formula & symmetry & theory & theoretical band gap (including any spin-orbit correction) minus the self-trapped electron level depth [eV] \\
\hline
Y2O2(O2) & C2/m & derived from HSE06, and from the study of self-trapping (r2SCAN+rVV10, with the carrier's self-interaction removed), with any spin-orbit correction & 1.33 \\